Computed values

At the HSE06 level, GaLiCs2F6 (space group Fm-3m) shows a theoretical band-gap energy of 8.42 eV.

At the r2SCAN+D4 level, AlGa2BP4 (space group Amm2) (uniaxial [010] strain of -3%) shows a theoretical Eg^dir of 1.133 eV.

At the PET-OMAD-S (machine-learned potential) level, InGa3P2As2 (space group Cm) shows a lowest zone-centre optic mode frequency (negative when imaginary) of 52.72 cm-1.

According to LDA, SnSrK2Te4 (space group I-42m) has a theoretical band-gap energy of 0.94 eV.

According to HSE06, KMg4SbBi2 (space group P4/mmm) (remark: without LO-TO splitting) has a highest Γ-point phonon frequency of 269 cm-1.

At the HSE06 level, Ta2LiKO6 (space group Pmm2) shows an E_f of -2.77 eV atom⁻¹.

At the r²SCAN level, CaAuLi (space group Imm2) (at 6 GPa) shows a V/N of 19.6 Å^3/atom.

At the r²SCAN level, La3AsPSe (space group C2/c) shows a mean separation ⟨d⟩ between arsenic and its 6 closest neighbors of 3.060 angstrom and a mean separation ⟨d⟩ between phosphorus and its 6 closest neighbors of 3.024 angstrom.

According to HSE06, NiPt2Mg (space group C2/m) has a net magnetization of 0.38 μ_B/atom.

According to r²SCAN, In5As3SO2 (space group Pmm2) (+1.6% strain along [100], no Poisson relaxation) has an elastic strain energy of 2.044 meV atom⁻¹ and a uniaxial stress (+ tensile, − compressive) of 1.540 GPa.

At the r²SCAN level, ScNiCuZn (space group F-43m) shows a mass density of 6.949 g cm⁻³, an average nearest-neighbor distance ⟨dNN⟩ of 2.623 angstrom, a lattice parameter a of 6.058 angstrom and an average Sc-site bond length (14 nearest neighbors) of 2.797 angstrom.

According to HISS+SOC, V3TaHf2C4 (space group C2) has a theoretical band-gap energy of 0.00 eV.